Computed values

Rb5AuI4 in I4/mmm, no. 139 (temperature: 300, bands: hse06, carriers: holes, doping: 19) was studied in AMSET (r2SCAN's bands fitted to HSE06's, with spin-orbit coupling), where its Seebeck coefficient calculated with AMSET at room temperature and a hole concentration of 10¹⁹ cm⁻³ equals 497 uV/K.
Within AMSET without the carriers' screening of phonons (r2SCAN's bands fitted to HSE06's, with spin-orbit coupling), Cu2BeSiTe4 in I-4, no. 82 (temperature: 300, bands: hse06, carriers: holes, doping: 19) is found to have a Seebeck coefficient calculated with AMSET at room temperature and a hole concentration of 10¹⁹ cm⁻³ of 237 uV/K, an AMSET power factor S²σ at optimal hole doping at room temperature of 17.3 μW/(cm K²), a p-type PF_max (AMSET, best axis, 300 K) of 17.9 μW/(cm K²), a p-type power factor anisotropy at room temperature (AMSET, best-axis peak over worst-axis value at the same doping) of 1.1 and a figure of merit zT at room temperature and optimal hole doping, using an assumed value of κl of 0.37.
Ga4Se3 in Pnnm (temperature: 300, bands: hse06, carriers: holes, doping: 19) was studied in AMSET without the carriers' screening of phonons (r2SCAN's bands fitted to HSE06's, with spin-orbit coupling), where its Seebeck coefficient calculated with AMSET at room temperature and a hole concentration of 10¹⁹ cm⁻³ equals 209 uV/K, its AMSET power factor S²σ at optimal hole doping at room temperature equals 3.6 μW/(cm K²), its p-type PF_max (AMSET, best axis, 300 K) equals 6.3 μW/(cm K²), its p-type power factor anisotropy at room temperature (AMSET, best-axis peak over worst-axis value at the same doping) equals 2.9 and its figure of merit zT at room temperature and optimal hole doping, using an assumed value of κl equals 0.10.
chalcopyrite CdGeP2 (temperature: 300, bands: hse06, carriers: holes, doping: 19) was studied in AMSET (r2SCAN's bands fitted to HSE06's, with spin-orbit coupling), where its Seebeck coefficient calculated with AMSET at room temperature and a hole concentration of 10¹⁹ cm⁻³ equals 190 uV/K, its AMSET power factor S²σ at optimal hole doping at room temperature equals 16.1 μW/(cm K²), its p-type PF_max (AMSET, best axis, 300 K) equals 17.4 μW/(cm K²), its p-type power factor anisotropy at room temperature (AMSET, best-axis peak over worst-axis value at the same doping) equals 1.2 and its figure of merit zT at room temperature and optimal hole doping, using an assumed value of κl equals 0.26.
Within AMSET without the carriers' screening of phonons (r2SCAN's bands fitted to HSE06's, with spin-orbit coupling), ZnGeAsP in Cc, no. 9 (temperature: 300, bands: hse06, carriers: holes, doping: 19) is found to have a Seebeck coefficient calculated with AMSET at room temperature and a hole concentration of 10¹⁹ cm⁻³ of 229 uV/K, an AMSET power factor S²σ at optimal hole doping at room temperature of 23.0 μW/(cm K²), a p-type PF_max (AMSET, best axis, 300 K) of 25.3 μW/(cm K²), a p-type power factor anisotropy at room temperature (AMSET, best-axis peak over worst-axis value at the same doping) of 1.2 and a figure of merit zT at room temperature and optimal hole doping, using an assumed value of κl of 0.39.
BiInTe in Pnma, no. 62 (temperature: 300, bands: hse06, carriers: holes, doping: 19) was studied in AMSET without the carriers' screening of phonons (r2SCAN's bands fitted to HSE06's, with spin-orbit coupling), where its Seebeck coefficient calculated with AMSET at room temperature and a hole concentration of 10¹⁹ cm⁻³ equals 258 uV/K, its AMSET power factor S²σ at optimal hole doping at room temperature equals 9.7 μW/(cm K²), its p-type PF_max (AMSET, best axis, 300 K) equals 24.9 μW/(cm K²), its p-type power factor anisotropy at room temperature (AMSET, best-axis peak over worst-axis value at the same doping) equals 54.4 and its figure of merit zT at room temperature and optimal hole doping, using an assumed value of κl equals 0.25.